| Compound | Space group | Functional | Result |
|---|---|---|---|
| Sc3ZrO | #8 | r²SCAN | 44 component of the elastic stiffness tensor in Voigt notation 37.5 GPa; 55 component of the elastic stiffness tensor in Voigt notation 51.1 GPa; 66 component of the elastic stiffness tensor in Voigt notation 51.2 GPa; 15 component of the elastic stiffness tensor in Voigt notation 0.7 GPa; 25 component of the elastic stiffness tensor in Voigt notation -0.4 GPa; 35 component of the elastic stiffness tensor in Voigt notation -2.4 GPa |
| Sr2IrCuAl4 | #38 | r²SCAN | N(EF) with SOC 0.45 per eV per atom |